DFT results

m-Hf0.5Zr0.5O2 (100) slab in vacuum (P21/c, 6 cation layers), alternating Hf/Zr layers, NH substituted for O at 1 site(s) per 27 Å² cell on each side by r²SCAN on r²SCAN+rVV10 geometries (remark: not checked against measurements) → surface energy per unit area (mean of both faces, relative to the crystal and free NH3 and H2O at 0 K) 2.5 J m⁻², E_form referenced to monoclinic P21/c bulk and free molecular NH3 and H2O at 0 K 723.8 meV per cation, surface functionalization energy per O replaced by NH (from the bare film, reactant NH3, byproduct H2O, negative if downhill) 1.199 eV
vacuum-separated ZrO2 (101) slab containing 5 cation planes and constructed from the tetragonal structure (space group P42/nmc), clean surfaces, biaxial strain ε = +1.5%, indices of the 3.6 × 3.6 × 5.2 Å bulk cell by one-shot HSE06 on r²SCAN+rVV10 orbitals and geometries (remark: not checked against measurements; it may have no barrier to the lower form; only metastable) → surface energy per unit area (mean of both faces, relative to the equally strained crystal) 1.2 J m⁻², total energy referenced to the zero-strain bulk monoclinic phase (space group P21/c) 463.0 meV per cation
a free-standing (010) film of 6 cation layers cut from monoclinic (P21/c) HfO2, with 1 H2O taken up on each face per 26 Å² cell by one-shot HSE06 on r²SCAN+rVV10 orbitals and geometries (remark: the same calculation in r2SCAN+rVV10 missed its lab check) → surface energy per unit area (mean of both faces, relative to the crystal and free H2O at 0 K) 0.7 J m⁻², average adsorption energy E_ads per H2O molecule, referenced to the clean slab (negative if favourable) -1.255 eV